Calculated properties

* rhombohedral K₄Pu₃SbS₈ [#166]: r2SCAN+rVV10 valence-band separation Ev1 − Ev2 within the VBM spin channel 0.00 eV, splitting between the highest spin-up and highest spin-down valence states 0.98 eV
* CoSnO3 [R3c]: r2SCAN+U valence-band separation Ev1 − Ev2 within the VBM spin channel 0.00 eV
* Li6MnS4 [P42/nmc]: DFT-r2SCAN valence-band separation Ev1 − Ev2 within the VBM spin channel 0.00 eV
* Rb2AgFeCl6 [Fm-3m]: r2SCAN+U+rVV10 valence-band separation Ev1 − Ev2 within the VBM spin channel 0.66 eV
* Mn3Ti5O16 [Cm]: r2SCAN+U valence-band separation Ev1 − Ev2 within the VBM spin channel 0.06 eV
* tetragonal plutonium oxybromide [#129]: DFT-r2SCAN valence-band separation Ev1 − Ev2 within the VBM spin channel 0.29 eV
* rhombohedral Rb₄Ac₃PuO₈ [#166]: DFT-r2SCAN valence-band separation Ev1 − Ev2 within the VBM spin channel 0.11 eV, splitting between the highest spin-up and highest spin-down valence states 2.61 eV
* SrUNbO6 [P-31c]: r2SCAN+U valence-band separation Ev1 − Ev2 within the VBM spin channel 0.00 eV, splitting between the highest spin-up and highest spin-down valence states 1.37 eV